Calculations on AlBaCa (#107) with r2SCAN meta-GGA yield a field gradient Vzz (Ba) of -5.70 ×10²¹ V/m², a field gradient's asymmetry (Ba) of 0.10, a quadrupole coupling size (Ba) of 32.5 MHz, a highest NQR line (Ba) of 16.3 MHz and a field gradient's asymmetry (Ca) of 0.05.
With r2SCAN with HSE06 band edges, we obtain for a substitutional Ho impurity at the Na site in MgNa4TeO6 (C2) (Wyckoff site 2b, x = 0, y = 0.16, z = 0.5, growth conditions minimizing the defect formation energy) (remark: further charges may be stable) a formation energy with Fermi level at valence band top (charge +1) of -0.55 eV.
Calculations on Ti on Zr's site in Pb4Zr3TiO12 (P1) (site 1a at 0.14 0.69 0.37) with HSE06 hybrid DFT yield a transition level above valence band (0/-2) of 3.58 eV and a transition level below conduction band (0/-2) of 0.39 eV.
Calculations on n-type carriers in Br2HLa (#194) with HSE06 with spin–orbit coupling yield a Seebeck coefficient at 600 K (doping 1e+18 per cm³) of -643 μV/K, a Seebeck coefficient at 600 K (doping 1e+19 per cm³) of -446 μV/K, a Seebeck coefficient at 600 K (doping 1e+20 per cm³) of -263 μV/K and a Seebeck coefficient at 600 K (doping 1e+21 per cm³) of -149 μV/K.
With r2SCAN meta-GGA, we obtain for Y2IrAl8 (P4/mmm) a field gradient Vzz (Ir) of 3.54 ×10²¹ V/m², a field gradient's asymmetry (Ir) of 0.00, a quadrupole coupling size (Ir) of 69.9 MHz and a highest NQR line (Ir) of 35.0 MHz.
Calculations on O5Ra3TeYb2 (#123) with r2SCAN meta-GGA yield a mean Bader basin volume (Ra) of 28.4 Å³, a mean Bader basin volume (Yb) of 13.3 Å³, a mean Bader basin volume (O) of 15.6 Å³ and a mean Bader basin volume (Te) of 47.7 Å³.
Calculations on a random alloy of Zr0.625Ru0.375O2 (Pbcn) with r2SCAN meta-GGA yield a net spin moment of 0.00 μB/atom.
Calculations on silver antimony selenide (#8) with r2SCAN+rVV10 yield a daylight through a 10 nm film of 28 %.